With r²SCAN, we obtain for Sn_Ti-doped cubic SrTiO3 (Pm-3m) at 6.25% Ti-site occupancy (1.0×10^21 cm^-3) (neutral dopants arranged periodically, fixed undoped r2SCAN cell, without spin-orbit interaction) (remark: not checked against measurements; forms that distort the whole host were lower) a number of free carriers each dopant contributes to the host bands of 0.00.
Calculations on MoSSe (Se-Mo-S upward) sliding atop MoSSe (S-Mo-Se upward) from AbA BcB to AbA CaC stacking (biaxial strain ε = -2%, site order: bottom to top, uppercase = anion) with r²SCAN+rVV10 (remark: this method missed its lab check) yield a shear domain wall width (Frenkel-Kontorova model) of 4.73 nm.
Calculations on a Hf atom (bonded to 6 O at 2.00 to 2.27 Å; 3.1 Å from the defect's centre; 4.4 Å into the amorphous HfO2 from the interface) at an O vacancy (charge +2; 5.5 Å into the amorphous HfO2 from the interface) in a stack of a-HfO2/a-In3GaZn2O8 stack with HSE06 ΔSCF (remark: atoms' shifts narrowly missed their lab check; one small model of the interface; includes a wider rearrangement of the stack; atoms move off their sites; the frozen core made Hf's shifts 21% too large in test molecules; not converged with the cell's size) yield a Hf 4f XPS peak shift toward higher binding energy from the average position inside the amorphous HfO2 before the defect is introduced of 0.49 eV.
With ωB97X-D3(BJ), we obtain for the initial complex formed between SiH3N(CH3)2 and SiHCl in the gas phase en route to the insertion product CH3N(CH3)SiH2SiH2Cl (in the singlet electronic state) a S_rel (298 K, 1 bar, separated reactants as zero) of -186.4 J/(mol K), a N–Si bond length (additional bond between the reactants) of 2.01 angstrom, a MBO of the extra N–Si bond between the two reactants of 0.62 and a Σq_Hirshfeld (atoms of reactant 1) of 0.28 e.
With LAK on r²SCAN geometries, we obtain for an O atom (bonded to 1 In and 2 Ga; 3.66 Å from the defect) at an O vacancy holding one H (charge +1; as H on metal; the missing O was bonded to 3 Ga; nearest metals Ga at 1.9 Å, Ga at 2.2 Å, Ga at 2.5 Å, Ga at 3.4 Å and Ga at 3.4 Å) in non-crystalline In-Ga oxide of metal composition In:Ga = 1:5 (remark: such values missed their lab check; a learned potential made the glass; includes a lasting rearrangement of the glass) a C_Q(¹⁷O) of 5.45 MHz.
With r²SCAN+rVV10, we obtain for the etch step (*Si)2(*SiCl)SiCl + Cl2(g) → (*Si)2SiCl2 + *SiCl2 (Cl2 breaking the Si-Si dimer bond; biaxially strained by +2%) on (2×1)-reconstructed Si(100) surface with each dimer atom capped by a single Cl (simulation box with 1.23 nm² in-plane area) (remark: a state is metallic, and so sensitive to the k-mesh; its electronic state is in doubt) a Si···Cl distance in the TS, shorter of the two bonds that form of 2.35 angstrom, a Si···Cl distance in the TS, longer of the two bonds that form of 3.65 angstrom, a TS bond distance of the Cl–Cl bond cleaved in the reaction of 2.42 angstrom, a TS bond distance of the Si–Si bond cleaved in the reaction of 2.57 angstrom and a lower-bound value of the transition structure's imaginary frequency of 202 cm^-1.
With RPBE//rev-vdW-DF2, we obtain for C2H5 adsorbed on the (110) face of molybdenum with an existing adlayer of 2.3 acac/nm² (1.75 nm² cell, acac: acetylacetonate) (remark: the same calculation in rev-vdW-DF2 missed its lab check on clean surfaces; the layer has a lower arrangement that the search missed) a formation energy relative to CH4(g) and H2(g) of 1.96 eV.
Calculations on the reaction SiH3N(CH3)2* → N(CH3)2* + SiH3* on Si-terminated C54-TiSi2(111) precovered with 8.8 CH3 per nm² (slab area 1.36 × 10⁻¹⁴ cm² per cell) with r²SCAN+rVV10//rev-vdW-DF2 (remark: the same calculation in rev-vdW-DF2 missed its lab check on clean surfaces' barriers; the barrier may be far too high, as the path may not begin at the reactant's lowest pose; the surface itself rearranges; the layer rearranges into a higher form than its reference, and a lower one may exist; may include a further rebuilding of the surface; the barrier may be far too high, as the top wasn't joined to the reactant; no saddle, as the path falls straight to the products) yield a peak energy of the proposed reaction pathway with respect to the gaseous reactant of 1.78 eV.
With r²SCAN+rVV10, we obtain for GaN(0001) with 0.75 ML F (relative to top-layer Ga) and 5.7 HF nm⁻² adsorbed (periodic surface cell, 1.05 nm² in area) (remark: a rebuilt layer, which a real surface needn't reach; from a provisional projection; the polar slab has an unscreened field) an average F–Ga ICOHP of added F atoms bonded to 1 Ga and 1 H of -4.76 eV, a mean F–Ga ICOBI bond order of added F atoms bonded to 1 Ga and 1 H of 0.41, an avg. F–H ICOHP, added F bonded to 1 Ga and 1 H of -5.73 eV and an ICOBI F–H bond order averaged over added F with 1 Ga and 1 H neighbors of 0.40.
Calculations on Cu(CH3CH(CH3)NC(CH3)NC(CH3)CH3)(ads) → Cu(ads) + CH3CH(CH3)NC(CH3)NC(CH3)CH3(ads) on θ-CuAl2(101) (Al/Cu-terminated) with optB88-vdW//rev-vdW-DF2 (remark: the same calculation in rev-vdW-DF2 missed its lab check) yield an energy barrier for the surface reaction from the adsorbed initial state of 0.25 eV.
Calculations on an In atom (bonded to 5 O; 2.79 Å from the defect) at interstitial H (charge +1; as a hydroxyl; nearest metals Zn at 2.6 Å, In at 2.6 Å, In at 2.7 Å, In at 2.7 Å and In at 2.8 Å) in amorphous multicomponent oxide with In, Ga and Zn cations in a mole ratio of 5:1:3 with HSE06 on r²SCAN geometries (remark: such values missed their lab check, which had only other elements; a learned potential made the glass) yield a QCC C_Q for In-115 of -193 MHz.
With RPBE on r²SCAN geometries, we obtain for bismuth interstitial in amorphous W4N (initially placed in the largest voids and relaxed, averaged over sites) (remark: not checked against measurements; a learned potential made the glass; the glass settled further at some sites) an insertion energy relative to bulk Bi of 3.26 eV.
Calculations on the reaction N-SiH2(NEt2)* + NH2 → N-SiH(NH2)(NEt2)* + H (ligand's substitution by a radical; following N-H* + SiH2(NEt2)2 → N-SiH2(NEt2)* + HNEt2; the grafted Si is bonded to one NH of the surface) on β-Si3N4(0001) with 6.0 NH2 and 6.0 NH per nm² (1.50 nm² cell) with transition-state theory on HSE06-D3(BJ)//r²SCAN+rVV10 with a ωB97M-V cluster correction (remark: not checked against measurements; a barrierless path may exist; a higher saddle may lie on the way; a lower path may exist; an electron probably moves on adsorption; the surface has already gained unpaired spins) yield a log10 of the rate constant in s⁻¹ from the adsorbed state at 100 °C of 5.9, a log10 of the rate constant in s⁻¹ from the adsorbed state at 200 °C of 7.4, a log10 of the rate constant in s⁻¹ from the adsorbed state at 300 °C of 8.5 and a log10 of the rate constant in s⁻¹ from the adsorbed state at 400 °C of 9.2.
Calculations on the In interstitial (In_i) in cubic NiSi2 (Fm-3m) with r²SCAN (remark: not checked against measurements; it pushes an atom of Si off its site) yield a heat of solution of In from bulk indium of 5.32 eV.
With rev-vdW-DF2, we obtain for the reaction Ru(acac)3* → Ru(CH3C(O)CC(CH3)O)(acac)2* + H* on Al-terminated RuAl(100) precovered with 11.2 H per nm² (1.61 nm² cell, acac: acetylacetonate) (remark: this method missed its lab check on clean surfaces' barriers; the barrier may be far too high, as the path may not begin at the reactant's lowest pose) an energy barrier for the surface reaction from the adsorbed initial state of 2.36 eV.
Calculations on *AlHI → *AlI + *H on NiAl(100) (Al-terminated) with rev-vdW-DF2 yield a TS Al···H distance (bond cleavage) of 2.75 angstrom, a ν‡ (magnitude of the imaginary frequency, fixed slab) of 495 cm^-1, a net adsorbate charge at the transition state from Bader analysis of -0.81 e and a ZPE(TS) − ZPE(reactant state) of -0.06 eV.
Calculations on Co at the Si position (CoSi) in zinc-blende SiGe (an ordered alloy, charge 0, spin 1/2, about C3v symmetry, nucleus: Co with 4 Ge at 2.35 to 2.40 Å, part of the defect and with the most spin) with r²SCAN on HSE06 geometries (remark: transition-metal guests' couplings missed their lab check; may be spin-contaminated; the orbital term is left out, and may be large; in a test radical the isotropic part was over 25% off the all-electron value) yield an isotropic HFC a_iso for cobalt-59 of -45.6 MHz and a ⁵⁹Co dipolar hyperfine term A_dip (A∥ = A_iso + 2A_dip) of 57.3 MHz.
Calculations on an O atom (bonded to 2 In, 1 Ga and 1 Zn; 3.93 Å from the defect) at interstitial H (charge -1; as a hydroxyl; nearest metals Zn at 2.6 Å, Ga at 2.7 Å, In at 2.7 Å, In at 2.7 Å and Zn at 3.1 Å) in amorphous In-Ga-Zn oxide (In:Ga:Zn = 2:1:1) with LAK on r²SCAN geometries (remark: such values missed their lab check; a learned potential made the glass; it may ionize in a larger cell; metals trap two of the electrons, and in HSE06 such forms are almost never as stable as charge +1) yield a C_Q(¹⁷O) of -2.43 MHz.
Calculations on a tetragonal PbTiO3(001) thin film (space group P4mm) with palladium (001) top and bottom electrodes shorted together (thickness 16 cation planes, TiO2 at the lower interface and PbO at the upper, fcc Pd at the film's in-plane lattice constant, abrupt interfaces, one domain) with r²SCAN+rVV10 (remark: not checked against measurements; a band edge is near the Fermi level in r2SCAN+rVV10, so carriers may spill into the film) yield a ΦBn(P↑) − ΦBn(P↓), averaged over both interfaces of 0.20 eV.
With RPBE, we obtain for the Ga-H pair (Ga_Ge–H_i) in Ge-I (at the measured lattice, charge 0, Cs but nearly C3v symmetry) a bond length r(H–Ge) at the defect centre (64-site cell, one-point Brillouin-zone sampling) of 1.603 angstrom.
With LAK on r²SCAN geometries, we obtain for an O atom (bonded to 3 Ga at 1.94 to 1.97 Å) in amorphous Ga-Zn oxide (Ga:Zn = 5:1) (defect-free, quenched sample 6) (remark: such values missed their lab check; a learned potential made the glass) a C_Q(¹⁷O) of 2.86 MHz.
With G0W0@ωB97X-D3(BJ)//ωB97X-D3(BJ), we obtain for gaseous SnCl3(NCO) (name: trichloro(isocyanato)tin) (remark: not checked against measurements) a binding energy of the occupied level numbered 2 from the HOMO, degenerate sets counted once of 12.6 eV, a binding energy of the occupied level numbered 3 from the HOMO, degenerate sets counted once of 12.9 eV, a binding energy of the occupied level numbered 4 from the HOMO, degenerate sets counted once of 13.1 eV, a binding energy of the occupied level numbered 5 from the HOMO, degenerate sets counted once of 14.4 eV, a binding energy of the occupied level numbered 6 from the HOMO, degenerate sets counted once of 16.0 eV and a binding energy of the occupied level numbered 7 from the HOMO, degenerate sets counted once of 16.5 eV.
Calculations on the band of the rock of CH3 bonded to C (the lower in wavenumber of 2 such; one mode per cell) at the reacting site after the step O-H* + Hf(MeCp)2Me(OMe) → O-Hf(MeCp)Me(OMe)* + MeCpH on α-cristobalite SiO2(101) with 4.9 single silanols per nm² (1.6 nm² cell) with r²SCAN+rVV10 (remark: the product may have lower forms) yield a fraction of the band's vibrational character from the assigned motion of 66 %.
Calculations on S on C's site next to interstitial C in 4H-SiC (P63mc) (on the hexagonal site of C, net spin 0 μB at charge 0 and 1 μB at charge -1) with HISS (remark: it has rearranged away from the named sites; this method missed its lab check) yield a trap level Et − Ev (0/-1) of 3.45 eV and a trap depth Ec − Et (0/-1) of 0.23 eV.
With DD-r²SCAN, we obtain for S on N's site next to a vacancy of Al in wurtzite AlN (P63mc) (in its lowest form at each charge) (remark: not checked against measurements) a relaxation volume ΔV_rel of the -2 charge state, Fermi energy at the valence band edge of 11.9 Å³, a charge-state -2 relaxation volume, Fermi level pinned to the conduction band edge of -2.1 Å³, a linear strain dependence of the formation energy under in-plane biaxial tension on (001), defect charge -2, Fermi level pinned at the valence band edge of -498 meV/%, a strain derivative of the defect formation energy for uniaxial stress along [100] (tensile strain positive), charge state -2, EF at the VBM, minimum over defect orientations of -192 meV/% and a maximum strain derivative of the defect formation energy over orientations, uniaxial tension along [100], charge state -2, Fermi level at the VBM of -170 meV/%.
With HSE06-D3(BJ)//r²SCAN+rVV10, we obtain for the etch step *YF3 + *O + HF(g) + H2O(g) → *YF3-F + *O-H + H2O(g) (HF splitting its H-F bond over YF3 and O, with H2O as the proton's relay) on fluorinated Ia-3 Y2O3(111) carrying 9.3 F per square nanometre (simulation box with 1.94 nm² in-plane area) (remark: not checked against measurements; a better way to the gas may need less; the surface has many forms, and lower ones may exist) an overall energy barrier (largest increase from any state to a subsequent one, including desorption) of 1.26 eV.
Calculations on the reaction Ir(MeCp)(chd)* → Ir(cyclo[CH2CHCHCHCHCH])(MeCp)* + H* on Ir(211) precovered with 5.5 H per nm² (1.82 nm² cell, chd: 1,3-cyclohexadiene) with rev-vdW-DF2 (remark: this method missed its lab check on clean surfaces' barriers; an adsorbate's ring lies on the surface, and has nearly left its metal) yield an energy barrier for the surface reaction from the adsorbed initial state of 0.50 eV.
Calculations on the reaction CCTBA → CO* + C11H10Co2O5* (dissociative adsorption) on bare Rh(111) (0.99 nm² cell) with RPBE//r²SCAN+rVV10 (remark: r2SCAN+rVV10 missed its lab check on barriers; its electronic state is in doubt; r2SCAN+rVV10's magnetism here may be an artefact) yield an Ea from the adsorbed state of 0.02 eV and an ETS − E(separated reactants) of -0.75 eV.
With harmonic transition-state theory on optB88-vdW//rev-vdW-DF2, we obtain for *MoO2Cl2 + *SiCl3 → *MoO2Cl + *SiCl4 on Si-terminated Mo5Si3(110) (remark: the same calculation in rev-vdW-DF2 missed its lab check on barriers) a log10 of the forward rate coefficient in s⁻¹ per surface site at 200 °C, for unit coverages of the reactants of 2.3, a log10 of the forward rate coefficient in s⁻¹ per surface site at 300 °C, for unit coverages of the reactants of 4.3, a log10 of the forward rate coefficient in s⁻¹ per surface site at 400 °C, for unit coverages of the reactants of 5.6 and a log10(k_rev/s⁻¹) at 300 °C, per site at unit coverages of 9.5.
Calculations on one Xe atom in a-SiBCN containing 8 at.% H (Si28B24N54C8H10 cell) (at one cell's bottleneck, in a ring of 5 Si, 2 B, 2 C and 5 N atoms, centred 1.78 Å from the nearest atom of the undisturbed glass, closest contact Xe to B 2.46 Å) with transition-state theory on r²SCAN+rVV10 (remark: not checked against measurements; the glass is a bond-switching model; uncertain by an order of magnitude or more; a real film may be far more permeable) yield a log10 P at 25 °C for that cell (dilute-gas permeability P in mol/(m·s·Pa)) of -66.9, a log10 P at 200 °C for that cell (dilute-gas permeability P in mol/(m·s·Pa)) of -47.6 and a log10 P at 400 °C for that cell (dilute-gas permeability P in mol/(m·s·Pa)) of -37.8.
With HISS, we obtain for Ca on Ga's site near the interface of Si3N4 on the polar faces of GaN (3.0 Å into the GaN from interface 1, the Ga face, (0001), of GaN against Si3N4) (remark: one site in one model; shallow levels aren't counted) a most stable defect charge state with the Fermi energy at the valence-band maximum of GaN of 0.00 e and a q(EF = E_CBM), GaN of -1 e.
Calculations on interstitial B atom in the vicinity of the a-SiO2/a-InGaZnO4 interface (site in a-SiO2 at 0.6 Å from interface no. 2, coordinated by 3 O in the +3 state and by 3 O in the +1 state) with HSE (remark: one site in one model; a metastable level; not converged with the cell's size; this method missed its lab check) yield a (+2/+1) charge transition level above the VBM of amorphous InGaZnO4 of 1.62 eV, a trap depth below the conduction band of amorphous InGaZnO4, +2/+1 transition of 1.01 eV, a (+2/+1) charge transition level above the VBM of amorphous SiO2 of 2.73 eV and a trap depth below the conduction band of amorphous SiO2, +2/+1 transition of 4.74 eV.